Simulation summary

trigonal chromium aluminum fluoride CrAlF6 (P-31c), neutral V_Cr, supercell size: 48 atoms by r²SCAN → total spin moment per cell 12 μB, maximum atom-resolved spin moment 2.372 μB